Simulation summary

[DFT (PBEsol)] Ba2Mg2Se3S (#25): longitudinal sound speed in the polycrystalline material = 4.143 km s⁻¹, shear sound speed (polycrystalline) = 2.272 km s⁻¹, elastic-constant Debye temperature T_D = 251.2 K
[MACE-MPA-0 (machine-learned potential)] YScGa2N4 (C2/m) (remark: without LO-TO splitting): highest optical phonon frequency at Γ = 559 cm⁻¹
[hybrid DFT (HSE06)] CoPt3O6 (#65), pressure: 8 GPa (remark: not the ground state): maximum site-projected spin moment = 2.730 μ_B
[hybrid DFT (HSE06)] Sc2TiInO (P4/mmm): ΔE_f = -1.42 eV atom⁻¹